TlCrCl3 (C2/c) by r2SCAN+U+rVV10 => ρ_calc 4.96 g/cc
LaO2H (I4/mcm) by r2SCAN+rVV10 => ρ_calc 6.27 g/cc, E_hull (compound itself excluded from the hull) 220 meV/atom, cohesive energy Ec 5.67 eV per atom; vs expt.: LaO2H (monoclinic, P21/m): density 5360 kg/m³, or 5.36 g/cm³
CdI2-type YbI₂ (P3̄m1) by PBE => ρ_calc 5.12 g/cc, cohesive energy Ec 2.96 eV per atom; vs expt.: density 5.8 g/cm³ (hexagonal)
orthorhombic NaAgHgO₂ (Cmcm) by r2SCAN+rVV10 => ρ_calc 7.98 g/cc, cohesive energy Ec 2.85 eV per atom, DOS(EF) 0.114 per eV per atom